Computed values

When amorphous As31Ge12Sb9Se48 is calculated with r²SCAN+rVV10 (remark: a learned potential made the glass), the electronic dielectric constant is 9.07 and the static dielectric constant is 14.0.
When amorphous SnZnOx (Sn:Zn = 63:37) is calculated with r²SCAN+rVV10 (remark: a learned potential made the glass), the electronic dielectric constant is 4.25 and the static dielectric constant is 14.3.